Computed values

HSEsol gives Ba<sub>2</sub>Mg<sub>4</sub>Ni<sub>2</sub>ZnCd [P4mm] (in the Ba<sub>2</sub>Mg<sub>4</sub>Au<sub>2</sub>ZnCd lattice) a calculated band gap of 0.00 eV. HSE06 gives Sr2PtAuGa12 [I4/mmm] (+1% biaxial strain in the (100) plane) a calculated band gap of 0.00 eV. HISS predicts that Cu<sub>3</sub>CS<sub>4</sub> [I-42m] (under uniaxial strain of -1% in the [001] direction) has a calculated band gap of 0.00 eV. PBEsol+DMFT gives MoNi<sub>4</sub> [R-3m] (in the MoPd<sub>4</sub> lattice) a calculated band gap of 0.00 eV. In experiments on unstrained MoNi4 (phase not stated), the band gap is 0 eV (metallic, no gap). HSE06 gives CaPdO<sub>3</sub> [P6<sub>3</sub>/mmc] (under 8 GPa pressure) a calculated band gap of 3.02 eV. TM predicts that Mn<sub>2</sub>C [P6<sub>3</sub>/mmc] (in the Mn<sub>2</sub>N lattice) has a calculated band gap of 0.00 eV. evGW0@PBEsol predicts that B8P6SbAs [Amm2] (-1.2% uniaxial strain along [001]) has a calculated band gap of 1.46 eV. HSE06 gives orthorhombic BaSiO<sub>3</sub> (under 1.5 GPa pressure) a calculated band gap of 6.43 eV. HSE06 gives CuAlF<sub>6</sub> [P-3] ((0001)-plane biaxial strain: -0.8%) (remark: doubtful) a calculated band gap of 3.53 eV. HSE06 gives MgHgZn2TeSe3 [Cm] (+3% biaxial strain in the (001) plane, other dimensions held) a calculated band gap of 1.57 eV. rVV10 predicts that D019 MoIr<sub>3</sub> has a calculated band gap of 0.00 eV. PBEsol gives Fe<sub>6</sub>InGa<sub>3</sub>Al<sub>2</sub> [Cm] a calculated band gap of 0.00 eV. B1WC predicts that Ba3Bi2P4 [C2/c] has a calculated band gap of 1.04 eV. GW (G₀W₀@PBEsol) predicts that trigonal WMoAs2Br2 [P3m1] (+2% biaxial (0001) strain at constant perpendicular cell length) has a calculated band gap of 0.83 eV. r2SCAN+SOC predicts that HfNb2Pd15Si3 [Cmmm] (+1.6% uniaxial strain along [010]) has a calculated band gap of 0.00 eV. MS-PBEl gives La<sub>4</sub>Ir<sub>3</sub>Ge [Pmm2] (under 6 GPa pressure) a calculated band gap of 0.00 eV.